First-principles data

| compound | symmetry | method | formation energy [eV/atom] | lab value |
|---|---|---|---|---|
| Zr3B5C | P-62m, hexagonal | r2SCAN | -0.84 | - |
| Li2HgGeO4 | I-42m, tetragonal | r2SCAN | -1.68 | - |
| CuSiPS | R3m, rhombohedral | r2SCAN | -0.42 | - |
| pyrite-type zinc peroxide | - | r2SCAN | -0.89 | formation enthalpy -300 kJ/mol |